Computed values

When ScAmO3 (space group Pnma) is calculated with r2SCAN shifted to the HSE06 gap, the refractive index n along [100] at λ = 589 nm is 2.19, the refractive index along the b axis at 589 nm is 2.30 and the refractive index for 589 nm light polarised parallel to the c-axis is 2.23.

We ran DFT-r2SCAN on Na2TlAgF6 (space group R3) and found that its NN Tl–F separation is 2.16 angstrom, its NN Na–F separation is 2.24 angstrom and its NN Ag–F separation is 2.36 angstrom.